1. (100)-oriented monoclinic Co3NiCu2 surface (C2/m), 6.2 Å film: EAM (force field) surface energy σ 1.75 J/m²
2. (001)-oriented face-centered cubic titanium surface, 18.3 Å film: r²SCAN work function 4.01 eV [experiment: Ti (hcp, P63/mmc): work function 4.33 eV]
3. (010)-oriented monoclinic NiVTe4 surface (P2_1/m), 3.6 Å film: PBEsol theoretical Eg^dir 0.185 eV
4. monoclinic Ag3Cu3Sn2 (Pm), neutral Ag vacancy (site 2 of 3), 32-atom cell, from the pure elements: PBEsol energy of formation 0.34 eV
5. (11-20)-oriented trigonal Ti3NbAl2C2 surface (P3m1), 6.1 Å film: PBE mean nearest-neighbour (NN) spacing 2.218 Å, vertical distance between the film's topmost and bottommost nuclei 4.584 Å, shortest interatomic distance 1.991 Å
6. tetragonal Na2BrF (P4/mmm): revPBE (remark: doubtful) direction-averaged hole mass mh (harmonic mean) 2.433 m_e
7. TaS2, sheet: HSE06 (remark: doubtful: this k-mesh is coarse for a metal) work function 4.92 eV
8. (10-10)-oriented B4 magnesium selenide surface, 14.6 Å film: HSE06@PBE theoretical electronic band gap 3.55 eV [experiment: bulk MgSe (zincblende, F-43m): band gap 4.0 eV]